{"formula": "Mg3BeSe4", "sg": "P-43m, cubic", "xc": "LDA", "longitudinal sound speed in the polycrystalline material [km s⁻¹]": 4.883, "polycrystalline transverse sound velocity [km s⁻¹]": 2.413, "Debye temperature from elastic constants [K]": 283.8}
{"formula": "CaInAlCl5F", "sg": "P1, triclinic", "xc": "PBEsol", "longitudinal sound speed in the polycrystalline material [km s⁻¹]": 3.098, "polycrystalline transverse sound velocity [km s⁻¹]": 1.644, "Debye temperature from elastic constants [K]": 186.1}
{"formula": "Mg2HfTiAg8", "sg": "Immm, orthorhombic", "xc": "PBEsol", "longitudinal sound speed in the polycrystalline material [km s⁻¹]": 4.084, "polycrystalline transverse sound velocity [km s⁻¹]": 1.834, "Debye temperature from elastic constants [K]": 238.9}
{"formula": "MnCo7", "sg": "Fm-3m, cubic", "xc": "MEAM (force field)", "longitudinal sound speed in the polycrystalline material [km s⁻¹]": 5.862, "polycrystalline transverse sound velocity [km s⁻¹]": 3.032, "Debye temperature from elastic constants [K]": 452.8}
{"formula": "Nb2Ta3V", "sg": "R-3m, rhombohedral", "xc": "PBEsol", "longitudinal sound speed in the polycrystalline material [km s⁻¹]": 4.654, "polycrystalline transverse sound velocity [km s⁻¹]": 2.089, "Debye temperature from elastic constants [K]": 270.2}
{"formula": "MnIrCoGe", "sg": "F-43m, cubic", "xc": "PET-OMat-S (machine-learned potential)", "longitudinal sound speed in the polycrystalline material [km s⁻¹]": 4.835, "polycrystalline transverse sound velocity [km s⁻¹]": 2.396, "Debye temperature from elastic constants [K]": 338.4}
{"formula": "SrYAlGa3", "sg": "R3m, rhombohedral", "xc": "HSE06", "longitudinal sound speed in the polycrystalline material [km s⁻¹]": 4.688, "polycrystalline transverse sound velocity [km s⁻¹]": 2.802, "Debye temperature from elastic constants [K]": 333.5}
{"formula": "Rb2AgAlI6", "sg": "Fm-3m, cubic", "xc": "PBEsol+D3(BJ)", "longitudinal sound speed in the polycrystalline material [km s⁻¹]": 2.993, "polycrystalline transverse sound velocity [km s⁻¹]": 1.583, "Debye temperature from elastic constants [K]": 159.4}
{"formula": "Mg2AgSb", "sg": "Fm-3m", "xc": "LDA", "longitudinal sound speed in the polycrystalline material [km s⁻¹]": 4.030, "polycrystalline transverse sound velocity [km s⁻¹]": 1.993, "Debye temperature from elastic constants [K]": 245.0}
{"formula": "MoIrPt8", "sg": "P4/m, tetragonal", "xc": "PBEsol", "longitudinal sound speed in the polycrystalline material [km s⁻¹]": 4.743, "polycrystalline transverse sound velocity [km s⁻¹]": 2.429, "Debye temperature from elastic constants [K]": 329.4}
{"formula": "zinc-blende ZnS", "sg": "F-43m", "xc": "Stillinger-Weber (force field)", "longitudinal sound speed in the polycrystalline material [km s⁻¹]": 5.136, "polycrystalline transverse sound velocity [km s⁻¹]": 2.309, "Debye temperature from elastic constants [K]": 286.8, "observed": "longitudinal speed of sound 5.38 km/s (sphalerite, isotropic polycrystal average), transverse speed of sound 2.56 km/s (sphalerite, mean value for mineral), Debye temperature 352 K (sphalerite, 77 K)"}
{"formula": "CoNi2Mn", "sg": "R-3m, rhombohedral", "xc": "PBEsol", "longitudinal sound speed in the polycrystalline material [km s⁻¹]": 6.716, "polycrystalline transverse sound velocity [km s⁻¹]": 3.679, "Debye temperature from elastic constants [K]": 560.8}
{"formula": "VIrSn", "sg": "F-43m, cubic", "xc": "PET-OMat-S (machine-learned potential)", "longitudinal sound speed in the polycrystalline material [km s⁻¹]": 4.235, "polycrystalline transverse sound velocity [km s⁻¹]": 1.755, "Debye temperature from elastic constants [K]": 222.1}
{"formula": "CaAl2La", "sg": "Fm-3m, cubic", "xc": "PET-OMAD-S (machine-learned potential)", "longitudinal sound speed in the polycrystalline material [km s⁻¹]": 4.630, "polycrystalline transverse sound velocity [km s⁻¹]": 2.610, "Debye temperature from elastic constants [K]": 295.0}
{"formula": "Hf8Rh2AgAu", "sg": "I4/mmm, tetragonal", "xc": "PBEsol", "longitudinal sound speed in the polycrystalline material [km s⁻¹]": 4.042, "polycrystalline transverse sound velocity [km s⁻¹]": 2.103, "Debye temperature from elastic constants [K]": 262.3}
{"formula": "CdZn5STe4Se", "sg": "Cm, monoclinic", "xc": "PBEsol", "longitudinal sound speed in the polycrystalline material [km s⁻¹]": 3.852, "polycrystalline transverse sound velocity [km s⁻¹]": 2.010, "Debye temperature from elastic constants [K]": 225.2}
{"formula": "Ir7Cu", "sg": "Fm-3m, cubic", "xc": "PBEsol", "longitudinal sound speed in the polycrystalline material [km s⁻¹]": 5.343, "polycrystalline transverse sound velocity [km s⁻¹]": 2.967, "Debye temperature from elastic constants [K]": 410.0}
{"formula": "AuSn", "sg": "R-3m", "xc": "PBEsol", "longitudinal sound speed in the polycrystalline material [km s⁻¹]": 2.791, "polycrystalline transverse sound velocity [km s⁻¹]": 1.156, "Debye temperature from elastic constants [K]": 138.4}
{"formula": "InAl2As3", "sg": "Pmn2_1, orthorhombic", "xc": "PBEsol", "longitudinal sound speed in the polycrystalline material [km s⁻¹]": 5.036, "polycrystalline transverse sound velocity [km s⁻¹]": 2.799, "Debye temperature from elastic constants [K]": 319.4}
{"formula": "Y6AlGaCN", "sg": "F-43m, cubic", "xc": "HSE06", "longitudinal sound speed in the polycrystalline material [km s⁻¹]": 6.177, "polycrystalline transverse sound velocity [km s⁻¹]": 3.863, "Debye temperature from elastic constants [K]": 450.8}
{"formula": "NbSnO4", "sg": "P2_13, cubic", "xc": "CHGNet 0.3.0 (machine-learned potential)", "longitudinal sound speed in the polycrystalline material [km s⁻¹]": 3.010, "polycrystalline transverse sound velocity [km s⁻¹]": 1.823, "Debye temperature from elastic constants [K]": 230.9}
{"formula": "VMo3", "sg": "Fm-3m, cubic", "xc": "PBEsol", "longitudinal sound speed in the polycrystalline material [km s⁻¹]": 6.569, "polycrystalline transverse sound velocity [km s⁻¹]": 3.419, "Debye temperature from elastic constants [K]": 464.8}
{"formula": "Rh6GaSn", "sg": "Cmmm, orthorhombic", "xc": "PBEsol", "longitudinal sound speed in the polycrystalline material [km s⁻¹]": 5.594, "polycrystalline transverse sound velocity [km s⁻¹]": 2.858, "Debye temperature from elastic constants [K]": 393.3}
{"formula": "Ti3Mo2Zn", "sg": "Cmmm, orthorhombic", "xc": "PBEsol", "longitudinal sound speed in the polycrystalline material [km s⁻¹]": 5.748, "polycrystalline transverse sound velocity [km s⁻¹]": 2.874, "Debye temperature from elastic constants [K]": 387.8}